PET-MAD-S 1.6 (machine-learned potential) predicts that rhombohedral InGa2Al2P5 [R3m] has a stiffness matrix element C44 of 38.26 GPa, a Poisson's ratio from the Hill-averaged bulk and shear moduli of 0.259, a Vickers hardness (empirical model) of 6.585 GPa, a longitudinal acoustic velocity (polycrystalline average) of 6.111 km/s, a polycrystalline transverse sound velocity of 3.485 km/s and a θ_D from the mean sound velocity of 415.2 K.
PET-OMat-S (machine-learned potential) gives hexagonal SmNi2Si3 [P6/mmm] a lowest q = 0 optical phonon frequency ν_opt (minus sign if imaginary) of 125.7 1/cm.
r2SCAN gives Ge2PbC3 [P3m1] a theoretical E_gap of 0.00 eV.
PBEsol gives defect chalcopyrite CdAl2Se4 [I-4] (+0.8% biaxial strain in the (001) plane) a static dielectric constant κ of 9.3.